scandium–molybdenum neutral-atom pair in isolation, different orbitals for different spins, lowest state found; scalar-relativistic r2SCAN; net number of unpaired electrons at 0.25 Å: 3; net number of unpaired electrons at 0.3 Å: 3; net number of unpaired electrons at 0.35 Å: 5; net number of unpaired electrons at 0.4 Å: 5; net number of unpaired electrons at 0.45 Å: 1; net number of unpaired electrons at 0.5 Å: 1
rhombohedral perovskite lanthanum aluminate, nitrogen at the oxygen position (N_O), charge +3, atom: O with 1 N at 1.51 Å, 1 Al at 1.96 Å and 3 La at 2.47 to 2.85 Å, 1.5 Å from the defect; PBEsol ΔSCF on r2SCAN geometries (remark: such values missed their lab check); ΔBE(O 1s) vs. defect-free bulk: 2.52 eV
wurtzite GaN containing 33.3 at.% scandium relative to total cations, -2% biaxially strained (0001) film, disorder represented by a single Ga₃₂Sc₁₆N₄₈ SQS, concerted polarization flip through the flat-layered hexagonal structure; HSE06 on r2SCAN+rVV10 geometries (remark: not checked against measurements); energy barrier for polarization reversal: 450.7 meV per formula unit
bare C54-phase TiSi₂(001), O atom (bonded to N, and to Ti of the surface) of intact adsorbed NO, surface concentration Γ = 0.64 nm⁻²; RPBE ΔSCF on r2SCAN+rVV10 geometries (remark: its lab check passed, but had no case like this; the thin slab distorts; the surface is metastable, as it has a lower form; at best metastable, as a reacted form is lower); BE(O 1s) relative to the Fermi edge with single-line experimental calibration: 530.88 eV
silanol-terminated SiO₂(101) in the α-cristobalite structure, αOH = 4.9 OH/nm² (single silanols only), reaction O-Hf(NEtMe)3* + glycol → O-Hf(NEtMe)2(OCH2CH2OH)* + HNEtMe (co-reactant's ligand exchange; following O-H* + Hf(NEtMe)4 → O-Hf(NEtMe)3* + HNEtMe; the grafted Hf is bonded to one O and one OH of the surface), 1.63 nm² simulation cell; HSE06-D3(BJ)//r2SCAN+rVV10 (remark: r2SCAN+rVV10 missed its lab check on barriers); activation barrier from the adsorbed state: 0.29 eV; energy of the transition state above the separated reactants: -0.69 eV; reverse activation energy from the adsorbed products: 1.12 eV; overall kinetic barrier for reaction and desorption (largest cumulative climb between any state and a later one): 0.94 eV
BF₃ adsorbed on a freestanding graphene sheet, adsorbed as the whole molecule, 0.77 per square nanometre; r2SCAN+rVV10; Q_Bader(adsorbate), net: -0.03 e; work function shift upon adsorption: 0.05 eV
perovskite SrTiO3 with 1 Y for Ti and 1 Nb for Ti in 8 formula units, lowest arrangement found, stress-free, space group P1; r2SCAN+rVV10 (remark: not checked against measurements); O contribution to the valence band maximum: 0.96; fraction of Ti character at the bottom of the conduction band: 0.72; fraction of Nb character at the bottom of the conduction band: 0.17; fraction of O character at the bottom of the conduction band: 0.09
TMA/Ta(110) (clean surface), adsorbed as the whole molecule, 0.81 per square nanometre; r2SCAN+rVV10 (remark: at best metastable, as a reacted form is lower in r2SCAN+rVV10); length of the shortest adsorbate-to-surface Al-Ta bond: 2.80 Å; length of the shortest adsorbate-to-surface C-Ta bond: 2.34 Å; length of the shortest adsorbate-to-surface H-Ta bond: 2.15 Å; largest-magnitude change in Al-C bond length on adsorption (signed): 0.169 Å; largest-magnitude change in C-H bond length on adsorption (signed): 0.040 Å
bare Ru(0001), C atom (in C11H13Hf; bonded to 3 H and Hf, and to 3 Ru of the surface) of reacted HfCp2Me2 (split into C11H13Hf (on Ru) and CH3 (on Ru)), coverage 0.99 per nm²; r2SCAN+rVV10 (remark: other products may be lower); shortest C–H bond length: 1.13 Å; maximum C–H bond length: 1.15 Å; C–Hf bond length: 2.66 Å; shortest C(adsorbate)–Ru(surface) bond length: 2.15 Å; longest C–Ru(surf) bond length: 2.44 Å; vertical distance above the highest heavy atom of the adsorbate-free surface: 1.8 Å
amorphous indium-gallium oxide (1:1 In:Ga), O atom (bonded to 1 In and 2 Ga; to 2 In and 2 Ga without the defect; 2.45 Å from the defect) at an O vacancy holding two H (charge +2; as one H on metal and a hydroxyl; the missing O was bonded to 1 In and 2 Ga; nearest metals In at 2.0 Å, Ga at 2.2 Å, Ga at 2.2 Å, Ga at 3.2 Å and In at 3.3 Å); LAK on r2SCAN geometries (remark: such values missed their lab check; a learned potential made the glass; the structure isn't a minimum in HSE06); ¹⁷O QCC (C_Q): 3.57 MHz
GeO + Br channel of gas-phase GeOBr dissociation; CCSD(T)//ωB97X-D3(BJ) (remark: not checked against measurements); 0 K bond dissociation energy: 0.73 eV
zincblende gallium phosphide, vacancy-vacancy pair (Va_Ga–Va_P), charge +1, spin 1/2, about Cs symmetry, nucleus: P with 3 Ga at 2.35 Å, with the most spin; HSE (remark: the isotropic part lacks core polarization); ³¹P Fermi contact hyperfine constant: 462 MHz; ³¹P dipolar HFC A_dip (A∥ = A_iso + 2A_dip): 202 MHz
gas-phase dissociative electron attachment e⁻ + Ir(iPr-amd)(CO) → Ir(CO)⁻ + iPr-amd, iPr-amd: N,N'-diisopropylacetamidinato; r2SCAN-D4//ωB97X-D3(BJ) (remark: not checked against measurements); thermodynamic energy threshold E_thr at 0 K: 2.37 eV
unsupported 12-cation-layer (011) slab cleaved from ferroelectric o-Hf₀.₅Zr₀.₅O₂ (Pca21), bulk polarization along c, layer-by-layer Hf/Zr ordering, no adsorbates, face labels follow the as-cut polarization; r2SCAN+rVV10 (remark: not checked against measurements; the film left that phase as it relaxed, and what it became depends on the search); mean cation–O bond length for 3-coordinate O on the negatively polarized surface: 2.15 Å; average net Bader charge of O with 3 cation neighbors at the P− surface: -1.31 e
MoO₂Cl₂ adsorption on Ge(100)-2×1 with a single H on each atom of every dimer, coverage 0.78 per nm², reacted: its Mo on 1 Ge, 1 of its O on 1 Ge, inserted into a surface bond, and in the surface 1 Ge-Ge bond opened; r2SCAN+rVV10 (remark: not checked against measurements; other products may be lower); energy of reactive adsorption from the gas phase, negative for exothermic adsorption: -0.50 eV
4H-SiC(0001) with 1 ML of OH (one atop each surface Si), HfCl4 adsorbed, 0.98 nm² periodic slab model; optB88-vdW//r2SCAN+rVV10 (remark: not checked against measurements; on the hexagonally stacked one of this polytype's two terraces); E_ads of the molecule (negative = bound): -1.06 eV
Si₂Cl₆ adsorbate on the clean (0001) surface of cobalt, adsorbed as the whole molecule, 1.19 per square nanometre; r2SCAN+rVV10 (remark: at best metastable, as a reacted form is lower in r2SCAN+rVV10); surface preparation energy (distortion to the adsorption geometry): 0.01 eV; adsorbate contribution to the deformation energy: 0.08 eV; adsorbate-surface interaction energy relative to the deformed fragments: -0.77 eV; dispersion component of the adsorption energy from the nonlocal correlation functional: -0.62 eV
the gas-phase reaction Al(C2H5)2Cl → Al(C2H5)(CH2)Cl + CH3; r2SCAN-D4//PBE0-D3(BJ) (remark: not checked against measurements); enthalpy change for the reaction at 298 K: 312.3 kJ/mol
chain-C6 adsorbed on Al-terminated Al3Ta(110), chain-C6: a chain of bare carbon atoms; r2SCAN+rVV10//rev-vdW-DF2 (remark: the same calculation in rev-vdW-DF2 missed its lab check); ΔE_form (ref. CH₄(g) and H₂(g)): 12.37 eV
disilicon dinitride oxide [Cmc2₁, No. 36], cerium at the silicon position (Ce_Si); HSE (remark: a further charge may be stable; not checked against measurements); maximum stable charge state: 1 e; lowest thermodynamically stable charge state: -3 e
InAs (F-43m) with Te on 1.56% of the As sites (2.8×10²⁰ cm⁻³), periodic array of neutral dopants, at the undoped r2SCAN+rVV10 lattice, no spin-orbit coupling; r²SCAN (remark: the same calculation in HSE06 missed its lab check; the sampled k-points may miss some valleys); EF relative to the VB edge: 1.333 eV; upward shift of the absorption onset energy: 1.294 eV; electron effective mass from the plasma frequency: 0.233 m_0; unscreened plasma energy ħω_p: 1.28 eV
non-crystalline Ta₂O₅ with 4.7 surface OH groups per square nanometer, reaction MoCl5 → MoCl4* + Cl* at a full inhibitor layer of ethanol (bound by EtOH + OH* → C2H5O* + H2O; 4.7 per nm²), less one molecule per cell,, at a gas pressure of 10 Pa, in a 1.27 nm² simulation cell; transition-state theory on optB88-vdW//r2SCAN+rVV10 (remark: not checked against measurements; from a constrained structure, not a true saddle; one patch of a glass that a learned potential made; other bonds change too; the product can fall back, so it assumes a further step that takes 1 s; the slab has a lower form; with estimated vibrations); log10(r_net / s⁻¹) per site at 250 °C, competing reactions neglected: -10.9; log10(r_net / s⁻¹) per site at 400 °C, competing reactions neglected: -11.4; log10(r_net / s⁻¹) per site at 550 °C, competing reactions neglected: -11.7
SiH₃ adlayer on Si-terminated CoSi₂(111), periodic surface cell of 1.12 square nanometres; optB88-vdW//rev-vdW-DF2 (remark: not checked against measurements); mean reaction energy per adsorbate for forming the adlayer from SiH₄(g) and H₂(g), at 0.9 nm⁻²: -0.81 eV; mean reaction energy per adsorbate for forming the adlayer from SiH₄(g) and H₂(g), at 1.8 nm⁻²: -0.82 eV; mean reaction energy per adsorbate for forming the adlayer from SiH₄(g) and H₂(g), at 2.7 nm⁻²: -0.76 eV; mean reaction energy per adsorbate for forming the adlayer from SiH₄(g) and H₂(g), at 3.6 nm⁻²: -0.71 eV; mean reaction energy per adsorbate for forming the adlayer from SiH₄(g) and H₂(g), at 4.5 nm⁻²: -0.68 eV; mean reaction energy per adsorbate for forming the adlayer from SiH₄(g) and H₂(g), at 5.4 nm⁻²: -0.60 eV
intermediate complex in the gas-phase conversion of Ir(CH₂CHCH₂)(CO)₃ and SiH₄ into Ir(SiH₃)(CO)₃ and CH₃CHCH₂, singlet state, reacting bonds present: old Ir–C and new Ir–Si only; PW6B95-D3(BJ)//ωB97X-D3(BJ) (remark: not checked against measurements); enthalpy change from the free reactants at 298 K: -29.9 kJ/mol
gaseous CoCl2(OH), name: dichloro(hydroxo)cobalt; r2SCAN-D4//ωB97X-D3(BJ) (remark: not checked against measurements); VIE: 10.39 eV; adiabatic IE with rearrangement upon ionization: 11.32 eV; electron affinity (vertical): 2.91 eV; electron affinity (adiabatic): 3.17 eV
wurtzite Ga₀.₇₅Sc₀.₂₅N containing 16.7 at.% aluminum relative to total cations, unstressed, disorder represented by a single Ga₂₈Sc₁₂Al₈N₄₈ quasirandom cell; GGA-PBEsol (remark: the same calculation in r2SCAN+rVV10 missed its lab check); high-frequency relative permittivity ε∞ perpendicular to c: 5.92; high-frequency relative permittivity ε∞ along c: 6.12
SiHCl₂ adsorbed on (112)-oriented, Si-terminated tetragonal MoSi₂ after prior adsorption of 12.1 O atoms/nm², periodic surface cell of 1.24 square nanometres; rev-vdW-DF2 (remark: the surface itself rearranges; the layer has a lower arrangement that the search missed; may include a further rebuilding of the surface); shortest adsorbate-surface Si-Si bond length: 2.42 Å; d(Cl_ads–Si_surf), shortest: 2.48 Å; d_max(Cl-Si) within the adsorbate: 2.21 Å; adsorbate Si–H bond length: 1.48 Å
the gas-phase oxidative addition RhH(CO)3 + HI → RhH2I(CO)3; ωB97X-D3(BJ) (remark: the path may end in a higher isomer of the product); Hirshfeld charge at the Rh center of the product: 0.22 e
SiI₂CH₃(a) → SiICH₃(a) + I(a) on the Si-terminated (110) face of Mo₃Si; rev-vdW-DF2 (remark: this method missed its lab check); activation energy (Ea) relative to the adsorbed reactant state: 0.18 eV
gaseous CHF2CN, name: difluoroacetonitrile; ωB97M-V//ωB97X-D3(BJ) (remark: not checked against measurements; the ion is at best metastable; a dipole-bound anion wouldn't show in this basis); adiabatic electron affinity (anion strongly elongated): -0.18 eV
Si(NH₂)₃(NHSiH₃) + H₂O → SiH₃(NH₂) + Si(OH)(NH₂)₃ (in water), un-ionized molecules at 1 M in pure water, without explicit solvation; ωB97M-V/SMD//B3LYP-D4 (remark: checked against only a few measurements); ΔG at 25 °C: -40.0 kJ/mol; electronic energy of reaction: -24.2 kJ/mol
amorphous indium gallium zinc oxide with an atomic ratio of In:Ga:Zn = 1:4:1, O atom (neighbours Ga at 1.83 Å (which has 4 O), Ga at 1.87 Å (4 O), Ga at 2.02 Å (6 O); 3.39 Å from the defect) at an O vacancy (charge +2; the missing O was bonded to 1 In and 2 Ga; nearest metals Ga at 2.6 Å, In at 2.7 Å, Ga at 3.1 Å, Ga at 3.3 Å and Zn at 3.4 Å); LAK on r2SCAN geometries (remark: such values missed their lab check; a learned potential made the glass; includes a lasting rearrangement of the glass; the sign means little, as η is near 1); ¹⁷O QCC (C_Q): -3.19 MHz; asymmetry ηQ of the quadrupole coupling tensor: 0.92